DFT results

inverse Heusler Mn$_{2}$CoAl / r2SCAN (remark: doubtful) / ΔE$_{f}$ -0.22 eV/atom
CsTlSe (space group #129) / rMS-RPBEl / ΔE$_{f}$ -0.69 eV/atom
Ba$_{3}$Ni (space group #65) / PBEsol / ΔE$_{f}$ 0.05 eV/atom
Ga$_{6}$AlP$_{6}$Sb (space group #160) / PBEsol / ΔE$_{f}$ -0.35 eV/atom
MnTe2 (space group C2/m) / HSE06 (remark: doubtful: it includes the strain energy of another functional's geometry) / ΔE$_{f}$ -0.31 eV/atom; vs lab value: MnTe2 (Pa-3): formation enthalpy -30 kcal/mol (298 K)
HfFeIr2Co2Al2 (space group P-4m2) / RPA@PBEsol (remark: doubtful: it includes the strain energy of another functional's geometry) / ΔE$_{f}$ -0.59 eV/atom
HgZn6Se7 (space group R3m) / PET-MAD-S 1.6 (machine-learned potential) / ΔE$_{f}$ -0.77 eV/atom
Hf$_{3}$Co$_{2}$Li$_{3}$ (space group #189) / PBEsol / ΔE$_{f}$ -0.05 eV/atom
LaRhH$_{6}$ (space group #166) / r2SCAN / ΔE$_{f}$ -0.54 eV/atom
Hf$_{4}$AuCu$_{2}$Ga (space group #166) / vdW-DF (remark: doubtful: it includes the strain energy of another functional's geometry) / ΔE$_{f}$ -0.20 eV/atom
Ba2Ag2S2Se (space group C2/m) / MACE-MPA-0+D3(BJ) (machine-learned potential) / ΔE$_{f}$ -1.23 eV/atom
Sr$_{2}$Ti$_{2}$Bi$_{2}$OF$_{2}$ (space group #139) / r2SCAN / ΔE$_{f}$ -2.35 eV/atom
Zr$_{3}$S$_{2}$Se$_{2}$Te$_{2}$ (space group #156), P3m1 atomic arrangement with 18% mixed pairs / mBEEF (remark: doubtful: it includes the strain energy of another functional's geometry) / ΔE$_{f}$ -1.22 eV/atom
Y$_{2}$CoIr$_{2}$Au (space group #12) / r2SCAN / ΔE$_{f}$ -0.66 eV/atom
HfRuGe (space group Pnma) / HSE06 (remark: doubtful: it includes the strain energy of another functional's geometry) / ΔE$_{f}$ -0.88 eV/atom
VCrPt$_{6}$ (space group #123) / HSE06 / ΔE$_{f}$ -0.53 eV/atom
NbMoIr$_{2}$Co$_{4}$ (space group #65) / SevenNet-0 (machine-learned potential) / ΔE$_{f}$ -0.18 eV/atom
YCu2Ga2 (space group P4/nmm) / PBEsol / ΔE$_{f}$ -0.47 eV/atom
CoPd$_{2}$NiSi$_{4}$ (space group #6) / LAK (remark: doubtful: it includes the strain energy of another functional's geometry) / ΔE$_{f}$ -0.22 eV/atom
ordered AlAs$_{0.4}$Sb$_{0.6}$ (space group #160) / PET-MAD-S 1.6 (machine-learned potential) / ΔE$_{f}$ -0.36 eV/atom
SbCl$_{5}$ (space group #14) / rVV10 / ΔE$_{f}$ -0.82 eV/atom
PbHfSe3 (space group Pm-3m) / HSE06 / ΔE$_{f}$ -0.82 eV/atom
NiGe (space group #194) / SCAN+rVV10 / ΔE$_{f}$ -0.35 eV/atom
ordered In$_{0.2}$Al$_{0.8}$As$_{0.8}$Sb$_{0.2}$ (space group #119) / PBEsol / ΔE$_{f}$ -0.30 eV/atom
NiMn$_{2}$TiO$_{6}$ (space group #146) / OFR2 (remark: doubtful: it includes the strain energy of another functional's geometry) / ΔE$_{f}$ -2.07 eV/atom
Pd$_{2}$CdAuZn (space group #63) / PBEsol / ΔE$_{f}$ -0.42 eV/atom
BaB$_{2}$O$_{3}$F$_{2}$ (space group #157) / SCAN+rVV10 / ΔE$_{f}$ -3.29 eV/atom
NaHg2LaP2 (space group P-3m1) / r2SCAN / ΔE$_{f}$ -0.47 eV/atom
YAgAl (space group P-62m) / LDA (remark: doubtful: it includes the strain energy of another functional's geometry) / ΔE$_{f}$ -0.49 eV/atom
UNi$_{5}$Al$_{2}$ (space group #139) / LDA / ΔE$_{f}$ -0.36 eV/atom
Ru$_{4}$Co$_{2}$NiAl$_{7}$ (space group #12) / MS-B86bl (remark: doubtful: it includes the strain energy of another functional's geometry) / ΔE$_{f}$ -0.72 eV/atom
HfPt3Se5Te3 (space group P3m1) / PET-OMAD-S (machine-learned potential) (remark: doubtful: it includes the strain energy of another functional's geometry) / ΔE$_{f}$ -0.49 eV/atom